Computed values

With HSE06-D3(BJ)//r2SCAN+rVV10, we obtain for the etch step (*N)(*O)2Si(NH2) + HCl(g) → (*O)2SiCl(NH2) + *NH (HCl breaking the Si-N back bond) on amorphous Si2N2O surface bearing 1.7 NH2 groups, 3.4 OH groups and 3.4 NH groups per square nanometer (Si center, neighbors before reaction O (1.63 Å), O (1.64 Å), N (1.71 Å) and N (1.72 Å), scission of the 1.72 Å bond, 1.18 nm² cell) (remark: r2SCAN+rVV10 missed its lab check on barriers; its edge-sharing tetrahedra may be unusually reactive; one patch of a glass that a learned potential made; one site of one small amorphous model; the surface is metastable, as it has a lower form) a transition-state energy (relative to the separated reactants) of 0.64 eV and a reverse barrier (from an intermediate) of 0.85 eV.
Calculations on an O atom (bonded to 3 In and 1 Ga; 3.40 Å from the defect) at interstitial H (charge +1; as a hydroxyl; nearest metals In at 2.5 Å, In at 2.7 Å, In at 2.9 Å, In at 3.2 Å and In at 3.3 Å) in amorphous oxide of In and Ga in the atomic ratio 3:1 with r2SCAN (remark: such values missed their lab check; a learned potential made the glass) yield a quadrupole coupling C_Q of ¹⁷O of 3.43 MHz and a field-gradient asymmetry η of 0.20.
Calculations on amorphous Ti38B25N37 with one Ti atom replaced by Sb (arithmetic mean over sites) with PBEsol on r2SCAN geometries (remark: not checked against measurements; a learned potential made the glass) yield a substitution energy (against bulk Sb and bulk Ti) of 5.07 eV.
Calculations on gaseous WI3 (name: tungsten triiodide) with binary-encounter-Bethe (BEB) theory on G0W0 levels//ωB97X-D3(BJ) (remark: not checked against measurements) yield a peak total electron-impact ionization cross section of 22.5 Å² and an electron energy at the peak of the ionization cross section of 54 eV.
Calculations on an O atom (bonded to 2 Ga and 2 Zn; to 1 Ga and 2 Zn without the defect; 3.75 Å from the defect) at an O vacancy holding one H (charge +1; as H on metal; the missing O was bonded to 1 In, 1 Ga and 1 Zn; nearest metals Ga at 2.1 Å, Zn at 2.1 Å, In at 2.7 Å, Ga at 2.7 Å and Zn at 3.1 Å) in amorphous In-Ga-Zn oxide (In:Ga:Zn = 1:4:1) with HSE06 on r2SCAN geometries (remark: such values missed their lab check; a learned potential made the glass; the sign means little, as η is near 1) yield a quadrupole coupling C_Q of ¹⁷O of -2.95 MHz.
With PBEsol (partly with r2SCAN force constants) + T-matrix and Boltzmann transport, we obtain for Ti on B's site in cubic BAs in F-43m (charge -1, 2 unpaired electrons, Ti relaxed off the site, like an interstitial beside a vacancy, no free-carrier scattering, 1e20 defects/cm³) (remark: the same calculation in r2SCAN missed its lab check on dopants that give free carriers; leaves out scattering by the defect's spin or reorientation; from a small supercell, whose images affect the defect strongly; sensitive to a small gap between the defect's levels) a lattice thermal conductivity at 300 K (with only the defect's mass change) of 394 W/(m K) and a lattice thermal conductivity at 300 K (with only the defect's force-constant change) of 93.7 W/(m K).
With G0W0@ωB97X-D3(BJ)//ωB97X-D3(BJ), we obtain for gaseous c-C4H2F4 (name: 3,3,4,4-tetrafluorocyclobutene) a binding energy of occupied level 7 (counted from the highest, with levels of like energy grouped) of 16.3 eV, a binding energy of occupied level 8 (counted from the highest, with levels of like energy grouped) of 16.7 eV, a binding energy of occupied level 9 (counted from the highest, with levels of like energy grouped) of 17.3 eV, a binding energy of occupied level 10 (counted from the highest, with levels of like energy grouped) of 18.8 eV, a binding energy of occupied level 11 (counted from the highest, with levels of like energy grouped) of 19.0 eV and a binding energy of occupied level 12 (counted from the highest, with levels of like energy grouped) of 19.8 eV.
With r2SCAN, we obtain for Os dissolved in MoC in P-6m2, #187 (rich limits from the elemental reference phases or the onset of spontaneous vacancy formation, neglecting secondary compound phases) (remark: this method missed its lab check) an equilibrium activation energy of diffusion by Mo vacancies, from its most stable site (Mo-rich) of 9.09 eV and an equilibrium activation energy of diffusion by Mo vacancies, from its most stable site (C-rich) of 8.66 eV.
Calculations on the gas-phase ion-pair formation e⁻ + Co(NH2)(iPr-amd) → Co(NH2)⁻ + iPr-amd⁺ (rearranged) + e⁻ (iPr-amd: N,N'-diisopropylacetamidinato) with B2GP-PLYP-D3(BJ)//ωB97X-D3(BJ) (remark: not checked against measurements) yield a thermochemical threshold energy at 0 K of 8.72 eV.
With rev-vdW-DF2//r2SCAN+rVV10, we obtain for the etch step (*O)SiF3 + HF(g) + H2O(g) → *OH + H2O(g) + SiF4(g) (HF breaking the last Si-O back bond, with H2O as the proton's relay; once the site has reacted with 1 HF) on hydroxylated α-quartz SiO2(0001) with 9.7 geminal silanols per nm² (surface unit cell of 1.44 nm²) (remark: r2SCAN+rVV10 missed its lab check on barriers; a higher saddle may lie on the way) a transition-state energy (relative to the separated reactants) of -0.02 eV.
With PBEsol, we obtain for polar o-Hf0.25Zr0.75O2 with 6.25% of the cations replaced by Ga and 1.56% of the O sites left vacant as compensation (unstressed, one Zr23Hf7Ga2O63 SQS, +P to −P along the lowest unconstrained path located, 32 f.u. switched) (remark: not checked against measurements) a switching barrier of 26.8 meV per formula unit.
With r2SCAN+rVV10, we obtain for the reaction Si-C + H2S → Si-SH + H-C of one molecule with one Si-C bond in OSG network (SiCOH) of composition Si32C16O48H32 whose bridging units are 25% CH2 (attack on Si bonded to 1 O and 3 C, cleaving one 1.9 Å bond to C that carries 2 H and 2 Si, at 108°, 109° and 117° to that bond, site chosen for low product energy) (remark: not checked against measurements; the glass is a bond-switching model) an energy of the molecule beside the bond before it reacts (relative to the free gas and the empty glass) of -0.14 eV.
Calculations on Fe_Ga-Mg_Ga in GaN (charge 0, spin 2, about Cs symmetry, nucleus: Ga with 4 N at 1.94 to 1.99 Å, 3.18 Å from the atom with the most spin, mean of 2 alike) with PBEsol on HSE06 geometries (remark: the isotropic part lacks core polarization) yield an isotropic ⁶⁹Ga hyperfine coupling a of 11.6 MHz and an axial ⁶⁹Ga hyperfine coupling b (A∥ = a + 2b) of 1.15 MHz.
With LC-ωPBE-D3(BJ)/SMD//B3LYP-D4, we obtain for oxidation of the Si-Si bond of SiH(OH)2-SiH3 (Si cluster model) by peracetic acid(aq) with HF(aq) (3 additional explicit water molecules, 1 M preassociated etchant, stepwise oxidation) (remark: this method missed its lab check; the change with temperature is unreliable) a log10 of the Eyring rate per bond in s⁻¹ (80 °C, 1 mol/L of preassociated etchant) of -1.2.
With rev-vdW-DF2, we obtain for atomic O adsorbed on Ir(111) precovered with 1.2 (Cp) per nm² (1.61 nm² cell) a net Bader charge on the adsorbate of -0.80 e, a work function change on adsorption of 0.02 eV and a highest harmonic wavenumber of the adsorbate of 487 cm-1.
Calculations on the Sn(OH)3-NHSn(OH)3 + HF reaction in water (Sn–N cleavage, cluster model of an oxidized Sn nitride surface) (3 additional explicit H₂O, etchant at 1 mol L⁻¹, path starting with binding of the new group at the metal center) with B3LYP-D4/C-PCM (remark: this method missed its lab check; the metal has fewer neighbors than in many solids, so may react far more easily than its film; the metal may hold too few waters; ωB97M-V's barriers on metals are below measured ones; forms with a further bridge, which can be much lower, were left out) yield a Gibbs energy rise at 25 °C (between the two points that set ωB97M-V's barrier) of 69.8 kJ/mol.